Calculated properties

Heusler MnNi₂Ge, external pressure of 10 GPa
functional: LDA
net magnetization: 0.89 μB per atom

Sc₃Fe₂O₇ in Cm, #8
functional: PBE+U
net magnetization: 0.00 μB per atom